We ran DFT-PBEsol on NiPdSn8 in C222 and found that its mass density is 8.089 g/cc, its average nearest-neighbour interatomic distance is 2.705 Å, its lattice parameter along the a axis is 6.336 Å, its cell parameter along the b axis is 11.41 Å, its c-axis lattice parameter is 6.328 Å and its mean distance between the palladium site and the 8 closest atoms is 2.788 Å.
We ran B3LYP on ScAlN2 in C2/m (-1.6% biaxial strain in the (010) plane) and found that its computed energy band gap is 2.3 eV.